First-principles data

Q: What does r²SCAN+rVV10 give for NbTaGe4 (F222, #22)?
A: The density of states within about 0.2 eV of the Fermi level is 0.312 states/eV per atom.

Q: What does DFT-PBEsol give for NiMnCoFe (Pmmm, #47)?
A: The density of states within about 0.2 eV of the Fermi level is 1.393 states/eV per atom, the mean Fermi velocity is 2.457 10⁵ m/s, the spin polarisation near the Fermi level is 37.95 % and the largest spin moment on one atom is 1.642 μB.

Task: estimate the rVV10 result for ScNbZr2H6 (Amm2) (at 1.5 GPa).
Answer: density of states within about 0.2 eV of the Fermi level 0.557 states/eV per atom

Task: estimate the r²SCAN+SOC result for Ag5CuSn2 (Pm).
Answer: density of states within about 0.2 eV of the Fermi level 0.260 states/eV per atom

Task: estimate the r²SCAN+rVV10 result for MoZrLi2O4 (P-6m2, #187).
Answer: density of states within about 0.2 eV of the Fermi level 0.614 states/eV per atom

Task: estimate the WC result for AsTe (Fm-3m) (remark: doubtful).
Answer: density of states within about 0.2 eV of the Fermi level 0.573 states/eV per atom and mean Fermi velocity 14.36 10⁵ m/s

Task: estimate the DFT-PBE result for NiCo2Fe (P-6m2, #187).
Answer: density of states within about 0.2 eV of the Fermi level 1.108 states/eV per atom, mean Fermi velocity 2.575 10⁵ m/s, spin polarisation near the Fermi level -52.52 % and largest spin moment on one atom 2.208 μB

Q: What does DFT-PBEsol give for PbSiGe2 (P3m1, #156)?
A: The density of states within about 0.2 eV of the Fermi level is 0.211 states/eV per atom and the mean Fermi velocity is 4.344 10⁵ m/s.